* L12 FePd3 in Pm-3m, Sc substituting for Pd, 1 in 24: PET-OMat-S (machine-learned potential) substitution energy -1.8 eV